DFT results

HgMnTe2 (space group Cm) / PET-OMat-S+D3(BJ) (machine-learned potential) / ΔHf -0.1 eV/atom
GeCuPF (space group P4/mmm), on the lattice of SnCuPF / DFT-PBE / mean NN distance 2.260 Å / mean Ge-site bond distance (CN = 2) 2.260 Å
La5LuO9 (space group Cm) / DFT-r2SCAN / electron band mass 1.56 m₀
SnMoS4 (space group No. 187) / rVV10 / average volume per atom 21 Å³/atom
ScMgTe2I (space group No. 119) / DFT-PBEsol / electron band mass 0.63 m₀
ordered NbAs0.5P0.5 (space group No. 44), +0.8% (001) biaxial strain / DFT-PBEsol / longest As bond length in the first coordination shell 2.607 Å / relative change in the (001) interplanar spacing -0.762 %
ordered Ga0.5Al0.5N (space group No. 8), uniaxial strain ε = +1% along [010] / DFT (LDA) / directionally averaged hole effective mass (harmonic mean) 0.595 m₀
Ge5As3 (space group No. 123), P4/mmm ordered phase, 42% dissimilar pairs / WC (remark: doubtful: it includes the strain energy of another functional's geometry) / total-energy difference E − E(ordered Pm-3m) 31.78 meV/atom
TiLi2TeO6 (space group No. 146), fixed Li2ZrTeO6 cell / DFT (LDA) (remark: doubtful) / directionally averaged hole effective mass (harmonic mean) 3.809 m₀
Ga2TeS (space group P4/mmm) / DFT-PBE / average volume per atom 23 Å³/atom
NiSi2 (space group Fm-3m), +3.6% uniaxial strain along [001] / PET-OMat-S (machine-learned potential) / lowest zone-center optical phonon frequency (negative if imaginary) 260.7 cm⁻¹
Ag3In3SnSb (space group Pmm2), -2.4% uniaxial strain along [010] / vdW-DF-cx / N(E) within ~0.2 eV of EF 0.357 states/eV per atom
TaTi (space group No. 156) / DFT-PBE / N(E) within ~0.2 eV of EF 1.435 states/eV per atom
CoRu (space group No. 221) / RPBE / net spin moment 0.8 μB per atom
L12 AuCu3 (space group Pm-3m), +1.6% biaxial strain in the (001) plane / BLYP / N(E) within ~0.2 eV of EF 0.288 states/eV per atom / elastic strain energy 1.792 meV/atom / mean in-plane normal stress in the tension-positive convention 1.305 GPa
FeCo (space group No. 187) / DFT-PBE (remark: doubtful: a missing or small moment may come from starting with too little spin, or none) / N(E) within ~0.2 eV of EF 1.859 states/eV per atom / avg. Fermi velocity vF 2.439 10⁵ m/s / direction-averaged ωp 5.975 eV / in-plane Drude plasma frequency 6.080 eV / Drude plasma energy ħω_p along the c axis 5.759 eV / ⟨ρλ⟩ (orientational average) 4.212 10⁻¹⁶ Ω m²
GaAlAsSb (space group P3m1) / MACE-MPA-0 (machine-learned potential) / ΔHf -0.3 eV/atom
Al3Cu (space group No. 139) / DFT-PBE / calculated band gap 0.0 eV
Tl3Ni2O4 (space group No. 70) / PBE+U / cell length a 6.145 Å / lattice parameter b 11.45 Å / length of lattice vector c 16.80 Å
PtIr7 (space group No. 65) / DFT-r2SCAN / longest Pt bond length in the first coordination shell 2.740 Å
Sn2Au2CuAg3 (space group No. 6) / DFT (LDA) / N(E) within ~0.2 eV of EF 0.273 states/eV per atom
face-centered cubic Cu / EAM (force field) / Hill shear modulus 47.97 GPa / Hill Young's modulus EH 129.0 GPa / elastic stiffness constant C11 170.0 GPa / elastic stiffness constant C12 121.8 GPa / elastic stiffness constant C44 75.82 GPa / νH 0.344; vs observed: shear modulus = 46 GPa (fcc), Young's modulus = 130 GPa (soft), C11 = 170.2 GPa (single crystal), C12 = 122.1 GPa (fcc), C44 = 75.3 GPa (fcc), Poisson's ratio = 0.343 (rolled)
Al2AgS4 (space group No. 139) / PET-OMat-S (machine-learned potential) / ΔHf 0.0 eV/atom
TiSiC2 (space group P63mc), -1.5% biaxial strain in the (0001) plane / DFT-HSE06 / calculated band gap 1.7 eV
WTaCN (space group No. 25), uniaxial strain ε = -1.5% along [001] / PET-OMat-S (machine-learned potential) / average volume per atom 11 Å³/atom
GeSb2SeTe3, two-dimensional structure, +1.2% equibiaxial in-plane strain / PET-OMat-S (machine-learned potential) / elastic strain energy 1.514 meV/atom / mean normal membrane stress (tension positive) 0.903 N/m
ordered WSe0.5Te1.5 (space group No. 187), P3m1 ordered phase, 15% dissimilar pairs / DFT (LDA) (remark: doubtful: it includes the strain energy of another functional's geometry) / ΔHf -0.2 eV/atom
Sn2CGe (space group R3m), +2% uniaxial strain along [1-100], other dimensions held / DFT-PBEsol / mean NN distance 2.324 Å / min. Sn–1NN distance 2.201 Å / longest Sn bond length in the first coordination shell 2.371 Å
AlInO3 (space group No. 155), uniaxial strain ε = +3% along [1-100] / DFT-PBEsol / average volume per atom 11 Å³/atom
Au3CsSe2 (space group No. 164), (10-10)-plane biaxial strain: -2.25%, cell clamped out of plane / DFT-PBEsol (remark: without LO-TO splitting) / highest optical phonon frequency at Γ 248 cm⁻¹
ZnHgSTe (space group No. 160) / Stillinger-Weber (force field) / B0 78 GPa
Hf4CN3 (space group No. 12), C2/m (form 1) before relaxation / DFT-PBE / average volume per atom 12 Å³/atom